Q: What does TASK give for an O vacancy with added H near the interface of amorphous SiO2 on amorphous InGaZnO4 (model 2) (6.6 Å into the amorphous InGaZnO4 from interface 1) (remark: one site in one model; the glass itself may hold the carrier; the passivant doesn't stay bonded at the defect; includes a wider rearrangement of the stack; its depth differs with its charge; the same calculation in HSE06 missed its lab check)?
A: The Fermi level above the amorphous InGaZnO₄ VBM at which charge states +3 and +1 have equal formation energy is 2.25 eV.

Q: What does DFT-HSE06 give for missing O atom with N added, near the boundary of amorphous Al₂O₃ on amorphous InGaZnO₄ (5.1 Å into the a-Al₂O₃ from interface 2) (remark: one site in one model; this method missed its lab check)?
A: The Fermi level above the amorphous InGaZnO₄ VBM at which charge states 0 and -1 have equal formation energy is 2.60 eV.

Q: What does DFT-r2SCAN give for interstitial O near the interface of amorphous HfO2 on amorphous InGaZnO4 (1.4 Å into the amorphous InGaZnO4 from interface 1, bonded to 1 O at charge +2, bonded to 1 Ga + 3 Zn at charge -2) (remark: one site in one model; a metastable level in HSE06; the glass itself may hold the carrier; includes a wider rearrangement of the stack; the defect moves or rebonds away from this site; the same calculation in HSE06 missed its lab check)?
A: The Fermi level above the amorphous InGaZnO₄ VBM at which charge states 0 and -1 have equal formation energy is 1.37 eV and the Fermi level above the amorphous InGaZnO₄ VBM at which charge states -1 and -2 have equal formation energy is 1.11 eV.